Computed values

Crystal, Symmetry, Case, Theory, Calculated direct band gap [eV]
GeCP2H5I3, Amm2, -, PBE+D3(BJ), 1.039
Ga2Al3As5, I-4m2, at 6 GPa, PBE0, 2.631